Calculated properties

With r2SCAN, we obtain for tetragonal MoCu$_{2}$Al [#123] (remark: without LO-TO splitting) a highest optical phonon frequency at Γ of 313 cm-1.
Calculations on cubic Ru$_{5}$Ni$_{3}$ [#229] with PBEsol (remark: without LO-TO splitting) yield a highest optical phonon frequency at Γ of 257 cm-1.
Calculations on monoclinic H$_{8}$Co$_{3}$P$_{2}$O$_{12}$ [#14] with CHGNet 0.3.0 (machine-learned potential) (remark: without LO-TO splitting) yield a highest optical phonon frequency at Γ of 2995 cm-1.
Calculations on monoclinic Ta$_{2}$IrNi$_{8}$ [#12] with PBEsol (remark: without LO-TO splitting) yield a highest optical phonon frequency at Γ of 271 cm-1.